slab model of the monoclinic Hf₀.₅Zr₀.₅O₂ (111) surface (P21/c, free-standing, 2 cation layers), Hf/Zr alternating plane by plane, after adsorption of 4 H₂O per side per 49 Å² cell; r2SCAN on r2SCAN+rVV10 geometries (remark: not checked against measurements; sensitive to the arrangement of H); magnitude of the vacuum-level offset between the two faces: 0.16 eV